{"formula": "the gas-phase protolysis GeCl(OH)3 + H2O → Ge(OH)4 + HCl", "xc": "ωB97X-D3(BJ)", "298 K reaction entropy at 1 bar [J/(mol K)]": -20.6, "ZPE contribution to the enthalpy of reaction [kJ/mol]": -4.8}
{"formula": "MoN", "sg": "#62", "case": "substitutional Pt impurity at the Mo site", "xc": "PBEsol on r2SCAN geometries", "remark": "not checked against measurements; the perfect host can distort, which makes this less sure", "Pt impurity formation energy, referenced to bulk Pt and bulk Mo [eV]": 3.93}
{"formula": "elementary step SiHF3* + * → SiF3* + H* on Pt(111)", "xc": "RPBE//rev-vdW-DF2", "remark": "the path may rise further; it probably has a faster way to split; only an estimate, as no saddle converged; the reactant is unbound in this method, so this means little", "ETS − EIS, with the adsorbed reactant as initial state [eV]": 0.61}
{"formula": "interstitial O near the interface of SiO2 on the polar faces of GaN", "case": "5.1 Å into the GaN from interface 2, the N face, (000-1), of GaN against SiO2, bonded to 4 Ga at charge +2, bonded to 3 Ga at charge -2", "xc": "hybrid DFT (HSE06)", "remark": "one site in one model; this method missed its lab check", "isotropic HFCC (14N) of the atom with the largest spin population, charge state -1 [MHz]": 23.7}
{"formula": "monoclinic As2Se3", "case": "substitutional W impurity at the As site, Wyckoff position 4e, coordinated by 3 Se at 2.43 Å on average", "xc": "r2SCAN+rVV10 with HSE06 band edges", "remark": "a lower state may be missing; spin-orbit coupling matters here, and is left out; less sure for a partly filled d or f shell", "(+2/0) charge transition level above the VBM [eV]": 0.63, "(+2/0) charge transition level below the CBM [eV]": 1.37, "(0/−1) charge transition level above the VBM [eV]": 1.38, "(0/−1) charge transition level below the CBM [eV]": 0.62}
{"formula": "amorphous Ga2O3", "case": "Ga atom (neighbours O at 1.84, 1.84 and 1.94 Å; H at 1.54 Å; nearest metal Ga at 2.92 Å; 1.54 Å from the defect) at an O vacancy with one H 3.0 Å away (charge -1; as H on metal; the missing O was bonded to 3 Ga; the metals nearest to the vacant site are Ga at 1.5 Å, Ga at 1.8 Å, Ga at 2.3 Å, Ga at 3.2 Å and Ga at 3.5 Å)", "xc": "DFT (r2SCAN)", "remark": "such values missed their lab check; a learned potential made the glass; metals trap two of the electrons", "⁷¹Ga quadrupole coupling C_Q (eQV_zz/h) [MHz]": -24.8, "quadrupolar asymmetry": 0.71}
{"formula": "hydroxylated m-HfO2(-111) with 2.3 terminal and 2.3 bridging OH per nm²", "case": "reaction O-H* + O-SiH(NMe2)2* → (O)2SiH(NMe2)* + HNMe2 (later ligand exchange; following O-H* + SiH(NMe2)3 → O-SiH(NMe2)2* + HNMe2; the grafted Si is bonded to one O of the surface), 1.31 nm² surface cell", "xc": "HSE06-D3(BJ)//r2SCAN+rVV10", "remark": "not checked against measurements", "reaction energy, separated-product limit, at the best site found [eV]": 0.11}
{"formula": "Pca2_1 ZrO2 (100) slab in vacuum (6 cation layers)", "case": "bare slab, polar direction along c", "xc": "r2SCAN+rVV10", "remark": "not checked against measurements; it may have no barrier to the lower form; only metastable", "γ_surf (mean of both faces) [J m-2]": 1.77, "energy measured from that of the bulk P21/c monoclinic structure [meV per cation]": 507.6, "E − E_min (E_min: lowest energy found for this film) [meV per cation]": 9, "unsigned vacuum potential jump ΔV_vac between opposite faces [eV]": 0.00}
{"formula": "gas-phase ion-pair formation e⁻ + GeCl2(PMe3) → GeCl2⁻ + PMe3⁺ + e⁻", "xc": "CCSD(T)//ωB97X-D3(BJ)", "remark": "not checked against measurements", "Eth (thermochemical, 0 K) [eV]": 7.51}
{"formula": "(001) face of silicon (2×1 structure, rest of the surface covered with H)", "case": "band of the symmetric Ge-H stretch of GeH3 bonded to Si (one mode per cell) at the reacting site after the step Ge2H6(g) → GeH3* + GeH3* (at the two atoms of one dimer (bare Si and bare Ge)), 2.4 nm² supercell", "xc": "DFT (PBEsol)", "remark": "not checked against measurements; the product may have lower forms; rough, from few k-points", "infrared band strength per cell, summed over the two in-plane axes [km/mol]": 62}
{"formula": "gas-phase reaction MoO2(NH2)Br + NH3 → MoO2(NH2)2 + HBr", "xc": "r2SCAN-D4//ωB97X-D3(BJ)", "remark": "the same calculation in ωB97M-V missed its lab check on activation energies; the saddle lies below the separated products", "activation enthalpy at 298 K relative to the separated reactants on the singlet surface [kJ/mol]": 42.5}
{"formula": "short-circuited Pd(111)/ZrO2(001)/Pd(111) capacitor with a polar Pca2_1 film", "case": "monodomain ferroelectric 8 cation layers thick, fcc Pd strained to be commensurate with it, sharp interfaces, zero of polarization at cubic fluorite", "xc": "LDA on r2SCAN+rVV10 geometries", "remark": "not checked against measurements; the electrode is strained by up to 5.9%", "electric field in the film perpendicular to the interfaces (positive in the polarisation direction) [MV/cm]": 3.7}
{"formula": "a-SiO2 with F coverage of 4.1 nm⁻²", "case": "C atom (in C8H24MoN4; bonded to 3 H and N; one of 8 alike) of reacted Mo(NMe2)4 (inserted into a surface Si-O bond), at a coverage of 0.69/nm²", "xc": "HSE06 ΔSCF on r2SCAN+rVV10 geometries", "remark": "not checked against measurements; one small patch, and a learned potential made the glass; the surface is metastable, as it has a lower form; other products may be lower", "core-level C 1s binding-energy shift relative to C bonded to 3 H and N in gaseous Mo(NMe2)4 [eV]": -0.01}
{"formula": "Ti5Si3", "sg": "#193", "case": "cleavage on the (0001) plane, Mn5Si3-type structure, cut between atomic planes 1.28 Å apart, with Ti outermost on one side and Ti and Si on the other", "xc": "r2SCAN+rVV10 on r2SCAN geometries", "remark": "not checked against measurements; r2SCAN probably overstates the clean faces' magnetism", "work of cleavage into two relaxed (1×1) surfaces [J m-2]": 4.48, "unrelaxed work of separation (both surfaces combined) [J m-2]": 4.72, "maximum traction under rigid separation (estimated at the r2SCAN peak-traction opening) [GPa]": 28.0}
{"formula": "pristine Ru(0001) slab", "case": "band of the symmetric Si-Cl stretch of Cl bonded to Ru and Si (mixed with the Ru-Si stretch of Si bonded to three Cl and Ru; one mode per cell) at the reacting site after the step SiCl4 → SiCl3* + Cl*, 1.0 nm² supercell", "xc": "DFT (PBEsol)", "remark": "the product may have lower forms", "mean bond distance of the stretching bonds [Å]": 2.187}
{"formula": "InGaZnO4 (amorphous, 6.9 surface OH per nm²)", "case": "surface O atom (bonded to Ga and In, and to Zr of the adsorbate; 0.5 Å below the adsorbate-free surface's top heavy atom) beside the adsorbed product of the step O-H* + O-Zr(C5H5)(NMe2)2* → (O)2Zr(C5H5)(NMe2)* + HNMe2 (earlier: ZrCp(NMe2)3 binds at O-H and loses NMe2 as HNMe2), at a coverage of 0.86/nm²", "xc": "r2SCAN+rVV10", "remark": "one small patch, and a learned potential made the glass; the surface is metastable, as it has a lower form; the product may have lower forms", "internuclear distance of the oxygen-gallium bond [Å]": 1.92, "internuclear distance of the oxygen-indium bond [Å]": 2.10, "substrate–adsorbate bond distance d(O–Zr) [Å]": 2.08}
{"formula": "C2H5 adsorbed on Mo(110) precovered with 1.1 PhMe per nm²", "case": "1.75 nm² surface supercell", "xc": "rev-vdW-DF2", "q_Bader(ads) [e]": -0.53, "adsorption-induced work function shift Δφ [eV]": -0.24, "maximum harmonic vibrational wavenumber of the adsorbate [cm^-1]": 3018}
{"formula": "gas-phase ligand-exchange TS for RhCl3 + SiH2Cl2 → RhHCl2 + SiHCl3", "case": "on the S = 1 surface", "xc": "ωB97X-D3(BJ)", "Rh-Cl distance (breaking bond) [Å]": 2.34, "Mayer bond order of the breaking Rh–Cl bond": 0.63, "Si-H distance (breaking bond) [Å]": 2.32, "Mayer bond order of the breaking Si–H bond": 0.07, "length of the developing rhodium–hydrogen bond [Å]": 1.52, "Mayer bond order between the bond-forming Rh and H atoms": 0.84}
{"formula": "pristine (10-10) facet of β-phase Si3N4", "case": "C atom (in CH3Al; bonded to 3 H and Al) of reacted AlMe3 (split into CH3Al (on N) and 2 × CH3 (on Si)), at a coverage of 0.76/nm²", "xc": "PBEsol ΔSCF on r2SCAN+rVV10 geometries", "remark": "its lab check passed, but had no case like this; other products may be lower", "binding energy Eb of the carbon 1s level with respect to the vacuum level of the surface without adsorbates (calibrated to one measured line) [eV]": 289.86}
{"formula": "IrSi", "sg": "#62", "case": "dissolved Ti, chemical-potential range limited by precipitation of the pure elements or by vacancies forming spontaneously, without other compounds as competing phases", "xc": "optB86b-vdW on r2SCAN geometries", "remark": "not checked against measurements", "activation energy for interstitial diffusion at equilibrium under Ir-rich conditions, referenced to the most stable site [eV]": 3.07, "activation energy for interstitial diffusion at equilibrium under Si-rich conditions, referenced to the most stable site [eV]": 3.55}
{"formula": "a-In–Ga–Zn–O with cation ratio In:Ga:Zn = 2:3:1", "case": "In atom (bonded to 5 O; to 6 O without the defect; 2.54 Å from the defect) at an O vacancy holding one H (charge -1; as H on metal; the missing O was bonded to 1 In, 2 Ga and 1 Zn; nearest metals Zn at 1.6 Å, Ga at 2.0 Å, Ga at 2.1 Å, In at 2.5 Å and Ga at 2.9 Å)", "xc": "LAK on r2SCAN geometries", "remark": "such values missed their lab check, which had only other elements; a learned potential made the glass; it may ionize in a larger cell; metals trap two of the electrons, and in HSE06 such forms are almost never as stable as charge +1", "¹¹⁵In quadrupolar coupling constant C_Q [MHz]": 118}
{"formula": "a-In–Ga–Zn–O with cation ratio In:Ga:Zn = 1:2:1", "case": "O atom (bonded to 1 In and 2 Ga; 3.63 Å from the defect) at an O vacancy holding one H (charge -1; as H on metal; the missing O was bonded to 1 In, 1 Ga and 1 Zn; nearest metals Zn at 1.7 Å, Ga at 1.9 Å, In at 2.6 Å, Ga at 3.0 Å and Ga at 3.4 Å)", "xc": "HSE06 on r2SCAN geometries", "remark": "such values missed their lab check; a learned potential made the glass; it may ionize in a larger cell; metals trap two of the electrons, and in HSE06 such forms are almost never as stable as charge +1", "NQCC C_Q for ¹⁷O [MHz]": 5.45}
{"formula": "O vacancy with 2 added H atoms near the amorphous HfO2/amorphous Al2O3 interface", "case": "0.1 Å into the a-Al2O3 from interface 1", "xc": "hybrid DFT (HSE06)", "remark": "one site in one model; a lower structure may be missing; the passivant doesn't stay bonded at the defect; includes a wider rearrangement of the stack; not checked against measurements", "defect passivation energy, H2 molecule reference, mid-gap Fermi level of amorphous HfO2 (negative = energy released) [eV]": -0.62}
{"formula": "Si0.5Ge0.5(100) p(2×2) buckled-dimer surface with 13.1 O atoms nm⁻² adsorbed on the initially clean surface", "case": "removal of one surface atom as GeO(g), surface unit cell of 1.23 nm²", "xc": "RPBE//r2SCAN+rVV10", "remark": "not checked against measurements; a rebuilt layer, which a real surface needn't reach; an upper bound; one random arrangement of the alloy", "energy required for removal at the least strongly held site found, any ligands being taken from the surface [eV]": 4.06}